Computed values

With GGA-PBEsol, we obtain for neutral V_O (site 1 of 8) in Ca1 Fe4 La3 O12 [Pm, #6] (40-atom simulation cell, with respect to the elemental phases) (remark: doubtful) a formation enthalpy of 3.42 eV.

Calculations on Fe1 Sc4 Zn3 [P4/mmm, #123] with MACE-MPA-0 (machine-learned potential) yield a second-order elastic constant C44 of 52.46 GPa, a Poisson's ratio (Voigt–Reuss–Hill average) of 0.258, a polycrystalline P-wave velocity of 5.024 km s⁻¹, a polycrystalline shear wave velocity of 2.871 km s⁻¹ and a ΘD (elastic) of 364.0 K.

With rVV10, we obtain for neutral I_Br in Br1 Ga2 I1 Te2 [Cm, #8] (36-atom simulation cell) a computed width of the largest electronic gap close to EF of 0.729 eV and a computed energy gap between occupied and unoccupied states of 0.729 eV.

Calculations on a C1 La6 N2(110) slab [P-1, #2] (film 9.2 angstroms in thickness) with HSE yield an E_vac − EF of 2.56 eV.

With r2SCAN+SOC, we obtain for Ni1 Zn3 Zr2 [P63/mmc, #194] a DOS near EF (about ±0.4 eV) of 0.786 states/eV per atom.

Calculations on a sheet of Ag2CdP2S6 [C2/c] (2 layers) with rVV10 (remark: doubtful) yield a direction-averaged hole mass mh (harmonic mean) of 0.812 m₀.

Calculations on an In1 O3 Sb1(11-20) slab [R3m, #160] (film 11.9 angstroms in thickness) with TASK (remark: doubtful: the cells may differ in a second way, such as a distortion that only some of them made, so their differences needn't come from the stated change) yield a computed band gap of 4.03 eV.

With rVV10, we obtain for hafnium ditelluride [P63mc, #186] (remark: doubtful) a DOS near EF (about ±0.4 eV) of 0.239 states/eV per atom.